Computed values

FeCo3Ga4 in P4/mmm, Al-for-Ga substitution (Al_{Ga}) (next to 4 Co and 4 Fe), doped with 25% aluminum / r2SCAN+SOC (remark: doubtful) / largest orbital moment on one atom, in size 0.069 μB
chalcopyrite magnesium silicon arsenide in I-42d, Cl-for-As substitution (Cl_{As}), doped with 3.12% chlorine / HSE06+SOC / largest orbital moment on one atom, in size 0.000 μB
VSnS2Se2 in P2/m, sheet, 2 layers / PBEsol+SOC / largest orbital moment on one atom, in size 0.024 μB
RbUAuSe3 in Cmcm, (110) facet, slab thickness = 7.9 Å / r2SCAN+SOC (remark: doubtful: differences from other cells or methods may come from unequal k-meshes, smearings or other settings) / largest orbital moment on one atom, in size 1.118 μB